[DFT (PBEsol)] TiHfCN in Cm, under uniaxial strain of +1.5% in the [010] direction: maximum first-shell bond length around titanium = 2.240 Å, ⟨ε⊥⟩ = -0.316 %
[PET-OMAD-S (machine-learned potential)] TaSiC₂ in P6₃mc (remark: without LO-TO splitting): highest optical phonon frequency at Γ = 751 cm-1
[DFT (PBEsol)] Mg6SnS4Te3 in Immm, +0.5% biaxial strain in the (001) plane: a = 3.907 Å, b-axis lattice constant = 5.772 Å, unit-cell edge length c = 27.59 Å, calculated density = 4.140 g/cc, nearest-neighbor distance averaged over all atoms = 2.665 Å, distance from magnesium to the closest atom in its first coordination shell = 2.557 Å
[r2SCAN meta-GGA] InGa₃As₄ in Amm2: E_f = -0.42 eV per atom
[PET-OMAD-S (machine-learned potential)] TaNb3P4 in C2, +1.5% biaxial strain in the (010) plane: mean atomic volume = 15.8 Å³/atom
[DFT (PBEsol)] GaAl₂B₃Sb₆ in P3m1: mean atomic volume = 23.0 Å³/atom
[DFT (PBEsol)] Ba₃SnTa₂O₉ in P6₃/mmc: orientationally averaged effective hole mass (harmonic average) = 0.845 mₑ
[HSE06@PBE] MgZnTe₂O₈ in P2: computed direct gap Eg,dir = 2.894 eV
[DFT-LDA] LaAlInN₃ in P3m1: electron band mass = 0.46 mₑ
[PET-OMat-S (machine-learned potential)] Sc₂InAl₂N₅ in Immm, uniaxially strained by +3% along [100], zero transverse strain: E(ε) − E(0) = 12.53 meV atom⁻¹, uniaxial tensile stress (negative in compression) = 12.02 GPa
[DFT (PBEsol)] NbSi₄C₃Ge₂ in P3m1: computed bandgap = 0.00 eV
[DFT (PBEsol)] Hf₂Nb₃C₂N₃ in C2/m: density of electronic states g(E) within roughly 0.2 eV on either side of the Fermi level = 0.369 states/eV per atom
[r2SCAN meta-GGA] BaAg2ZrTe4 in Cmm2 (remark: without LO-TO splitting): highest optical phonon frequency at Γ = 238 cm-1
[DFT (PBEsol)] In2Ge2O7 in Fd-3m: electron band mass = 0.19 mₑ
[DFT (PBEsol)] Co3Sn2 in R-3m, +1.5% biaxial strain in the (0001) plane: magnetization M = 0.25 Bohr magnetons per atom
[DFT (PBE)] GaSe (gallium selenide) in P6₃/mmc, under biaxial strain of +3% in the (112̄0) plane: a = 3.907 Å, unit-cell edge length c = 6.970 Å, calculated density = 5.492 g/cc, nearest-neighbor distance averaged over all atoms = 2.816 Å, distance from gallium to the closest atom in its first coordination shell = 2.816 Å, maximum first-shell bond length around gallium = 2.858 Å [experiment: unstrained GaSe (hexagonal (lamellar)): density 5.01 g/cm³]
[DFT (PBE)] HfGeO₄ (hafnium germanate) in Cmmm: electron band mass = 0.32 mₑ
[MACE-MPA-0 (machine-learned potential)] Ni₄GeSi in Pmmn, under uniaxial strain of +1.6% in the [010] direction: mean atomic volume = 11.5 Å³/atom
[r2SCAN meta-GGA] Ir₂CoPtAl₄ in Cmmm: magnetization M = 0.15 Bohr magnetons per atom
[PET-OMat-S (machine-learned potential)] B₆N₅P in R3: C44 = 252.7 GPa, polycrystalline Poisson's ratio ν (Hill average) = 0.131, empirically predicted hardness HV = 44.53 GPa, longitudinal wave velocity of the polycrystalline aggregate = 14.43 km s⁻¹, transverse acoustic velocity vT in polycrystalline form = 9.406 km s⁻¹, Debye temperature from elastic constants = 1614 K
[DFT (PBEsol)] chalcopyrite copper gallium sulfide in I4̄2d, under biaxial strain of +1.2% in the (100) plane: E(ε) − E(0) = 1.593 meV atom⁻¹, mean in-plane normal stress in the tension-positive convention = 1.188 GPa
[GFN1-xTB (tight binding)] Ge (germanium): empirically predicted hardness HV = 5.023 GPa, longitudinal wave velocity of the polycrystalline aggregate = 4.796 km s⁻¹, transverse acoustic velocity vT in polycrystalline form = 2.593 km s⁻¹, Debye temperature from elastic constants = 297.2 K [experiment: Knoop hardness 780 kgf/mm², or 7.65 GPa (diamond, 300 K), longitudinal speed of sound 5.32 km/s, transverse speed of sound 3.1 km/s (293 K), Debye temperature 370 K (diamond)]
[PBE+D3(BJ)] WMoS4 in C2/m: a = 24.84 Å, b-axis lattice constant = 3.153 Å, unit-cell edge length c = 5.461 Å, calculated density = 6.498 g/cc, nearest-neighbor distance averaged over all atoms = 2.402 Å, β (conventional cell) = 102.7 degrees
[r2SCAN meta-GGA] 4H-silicon carbide, under uniaxial strain of +2% in the [0001] direction: computed direct gap Eg,dir = 3.692 eV [experiment: unstrained SiC (cubic, F-43m): smallest direct gap 6.0 eV (300 K)]